| compound | symmetry | method | electronic density of states at the Fermi level N(EF) [per eV per atom] |
|---|---|---|---|
| CuTiSbTe2 | P-3m1 | r²SCAN+D4 | 0.478 |
| Rb2Fe3Si2O9 | P-3m1 | DFT (r2SCAN) | 0.77 |
| Mg5Tl | Cm | DFT (r2SCAN) | 0.37 |
| SrFe2N3 | Cmc21 | DFT (r2SCAN) | 0.45 |
| LuRe2OsSi2 | Amm2 | DFT (PBEsol) | 0.45 |
| Zn3Fe3O8 | C2/m | r²SCAN+U | 0.16 |
| PdBi | P63/mmc | DFT (r2SCAN) | 0.43 |
| WMoSi4 | Cccm | DFT (r2SCAN) | 0.02 |